Calculated properties

crystal; space group; method; E_form [eV atom⁻¹]
Ge4Ni2PtRu; Pm; MACE-MPA-0 (machine-learned potential); -0.34
CoSn2; I4/mcm; SevenNet-0 (machine-learned potential); -0.10